First-principles data

r2SCAN+rVV10 gives Mo2 cluster on Ir(111) (most stable of the structures adsorbed flat) a shortest Mo-Mo distance within the cluster of 2.51 Å, a shortest distance to a surface Ir atom of 2.33 Å, a net Bader charge on the cluster of 1.28 e, a net Hirshfeld spin moment on the cluster of 0.9 μB and an adhesion energy against the free cluster frozen in this shape (positive if bound) of 7.78 eV. PBE0-D3(BJ)/SMD//B3LYP-D4 predicts that aqueous-phase scission of the silicon–oxygen bond in Si(OH)F₂-OSiH₃ (a molecular model for SiO₂) by the HF₂⁻ ion (1 further explicit water, etchant at 1 mol/L, associative path) (remark: this method missed its lab check; the change with temperature is unreliable; with so few waters the separated reactants lie too high, so the etchant seems too reactive) has a log10 of the Eyring rate per bond in s⁻¹ (80 °C, 1 mol/L of etchant) of 6.3. DFT (r2SCAN) gives polar orthorhombic (Pca21) Hf0.5Zr0.5O2 with Er on 12.5% of the cation sites and compensating vacancies on 3.12% of the O sites (stress-free, one quasi-random Hf14Zr14Er4O62 cell) (remark: not checked against measurements; 4f levels left out) a computed band gap (counting any defect levels) of 4.22 eV. B2GP-PLYP-D3(BJ)//ωB97X-D3(BJ) predicts that the gas-phase dissociative ionization e⁻ + AlMe(iBu) → Al(iBu) + CH3⁺ + 2 e⁻ (remark: not checked against measurements) has a thermochemical threshold energy at 0 K of 11.69 eV. ωB97M-V//ωB97X-D3(BJ) predicts that gaseous SiI(NMe2)3 (name: tris(dimethylamino)iodosilane) (remark: not checked against measurements; the ion is at best metastable; a dipole-bound anion wouldn't show in this basis) has an adiabatic electron affinity of -0.30 eV. PBE0-D3(BJ)//ωB97X-D3(BJ) predicts that the gas-phase electron-impact dissociative ionization GaCl(NH₂) + e⁻ → Cl⁺ + Ga(NH₂) + 2e⁻ (remark: not checked against measurements) has a thermochemical threshold energy at 0 K of 15.49 eV. r2SCAN+rVV10 predicts that a vacuum-separated HfO₂ (1̄11) slab containing 5 cation layers and constructed from the monoclinic structure (space group P21/c) (bare slab subjected to a biaxial strain of -1.5%) (remark: the same calculation in HSE06 missed its lab check; the k-mesh can miss a band edge) has an ionisation energy (from the bulk band edge, mean of both faces) of 7.44 eV. ωB97M-V//r2SCAN+rVV10 gives MoO2Cl2 adsorbed on fluorinated wurtzite ZnO(10-10), with 11.9 F per nm² (coverage 0.75 per nm², reacted: split into MoO2Cl (on F, O and Zn) and Cl (on Zn), 1 Mo-Cl bond opened) (remark: not checked against measurements; the surface is metastable, as it has a lower form; other products may be lower) a reactive adsorption energy from the gas (negative if exothermic) of -1.71 eV.